1. Na2Nb2TeS3 (Pm), temperature: 300: Boltzmann equation in PET-MAD, on a structure that the potential relaxed and DFT didn't isotropic average of the lattice thermal conductivity κ_l at room temperature from MLP-based BTE calculations 5.20 W/m-K, lattice thermal conductivity along the most conductive direction at room temperature from the Boltzmann transport equation with a machine-learned potential 8.27 W/m-K, lattice contribution to the thermal conductivity at room temperature, minimized over direction (Boltzmann equation, ML interatomic potential) 1.55 W/m-K, κ_L,max/κ_L,min at room temperature (MLIP, BTE) 5.34, average isotopically pure lattice thermal conductivity at room temperature (BTE, machine-learning potential) 5.25 W/m-K, average phonon linewidth as a percentage of frequency at room temperature from a BTE calculation with a machine learning potential (MLP) 1.4 %
2. NaTl2AlF6 (Fm-3m, no. 225): r2SCAN+rVV10 mean atomic volume 14.0 A^3/atom
3. stannite Cu2HgGeS4: hybrid DFT (HSE06) calculated VBM–CBM gap 1.09 eV [measured: Cu2HgGeS4 (high-temperature orthorhombic, Pmn21): band gap = 1.6 eV]
4. montroydite (HgO) (Pnma): r2SCAN+rVV10 density ρ 11.22 g/cm^3, formation energy ΔE_cp relative to the most competing phases -417 meV per atom, cohesive energy 2.24 eV/atom [measured: density = 11.1 g/cm³ (red, orthorhombic, 298 K), cohesive energy = 401.32 kJ/mol (enthalpy of atomisation at 298 K)]
5. RbKWO4 (Cmcm, no. 63): DFT (r2SCAN) density ρ 4.31 g/cm^3, formation energy ΔE_cp relative to the most competing phases 14 meV per atom, cohesive energy 5.34 eV/atom
6. LiMgCd3P3 (Cm): DFT (r2SCAN) density ρ 4.49 g/cm^3, formation energy ΔE_cp relative to the most competing phases 10 meV per atom, cohesive energy 2.52 eV/atom
7. RbK2CoF6 (R-3m, no. 166): r2SCAN+U calculated lowest direct bandgap 2.60 eV
8. La2Au (Cmc21): PBEsol with the coupling to phonons linear specific heat coefficient 11.63 mJ/(mol K²)
9. NaAsS2 (C2/c, no. 15): r2SCAN, of the electrons alone, at long wavelengths n_max − n_min 0.999, refractive index n 2.594
10. TiPd3Zn2H (P4/mmm, no. 123): DFT (r2SCAN) mean atomic volume 12.6 A^3/atom
11. MgCd3Se4 (P-43m, no. 215): r2SCAN+rVV10 formation enthalpy -0.91 eV/atom
12. LuBiO4 (Cmmm, no. 65), temperature: 300: Boltzmann equation in PET-MAD, on a structure that the potential relaxed and DFT didn't isotropic average of the lattice thermal conductivity κ_l at room temperature from MLP-based BTE calculations 19.16 W/m-K, lattice thermal conductivity along the most conductive direction at room temperature from the Boltzmann transport equation with a machine-learned potential 23.85 W/m-K, lattice contribution to the thermal conductivity at room temperature, minimized over direction (Boltzmann equation, ML interatomic potential) 12.9 W/m-K, κ_L,max/κ_L,min at room temperature (MLIP, BTE) 1.85, average isotopically pure lattice thermal conductivity at room temperature (BTE, machine-learning potential) 19.17 W/m-K, average phonon linewidth as a percentage of frequency at room temperature from a BTE calculation with a machine learning potential (MLP) 1.4 %
13. Cs2NaLaBr6 (I4/m, no. 87): r2SCAN+rVV10 (remark: without LO-TO splitting) highest-frequency Γ mode without LO–TO splitting 183 cm⁻¹
14. LiTl2YF6 (Fm-3m, no. 225): hybrid DFT (HSE06) high-frequency dielectric constant ε_∞ 2.79, minimum optical phonon frequency at q = 0 39 cm⁻¹, wavenumber of the highest vibrational mode at the Brillouin zone center with TO–LO splitting 469 cm⁻¹
15. Sr2AtBrF2 (P4mm, no. 99): hybrid DFT (HSE06) calculated VBM–CBM gap 4.57 eV
16. HfMoH3 (P4/nmm, no. 129), element: H: PET-OMat, harmonic (on a structure that the potential relaxed and DFT didn't) lowest zone-center optical phonon frequency (MLIP, imaginary shown as negative) 84 cm⁻¹, MLIP highest zone-center phonon frequency without the non-analytical correction 1340 cm⁻¹, lowest cell-doubling zone-boundary phonon frequency (MLIP, imaginary modes shown as negative) 43 cm⁻¹, largest imaginary phonon frequency from a machine-learning potential (given as negative, 0 if none) 0 cm⁻¹, highest phonon frequency from a machine-learned interatomic potential 1385 cm⁻¹, ⟨ω_ph⟩ (ML potential) 777 cm⁻¹